{"compound": "substitutional Mg at the Ni site 0.5 Å below the Ni/Si-terminated NiSi(111) surface", "system": "shortest axis b, longest axis c", "method": "BEEF-vdW on rescaled rev-vdW-DF2 geometries", "remark": "the same calculation in rev-vdW-DF2 missed its lab check on pure metals; a host atom moved far off its site", "substitution energy (Mg taken from solid Mg, Ni returned to ferromagnetic solid Ni) [eV]": 0.32, "segregation energy (from the like site 4.0 Å deep, negative if this site is favored) [eV]": -2.09}
{"compound": "amorphous Ru50Ta50 with one Ta atom replaced by V", "system": "arithmetic mean over sites", "method": "RPBE on r2SCAN geometries", "remark": "not checked against measurements; a learned potential made the glass; only 2 sites gave a value", "substitution energy (against bulk V and bulk Ta) [eV]": 0.29}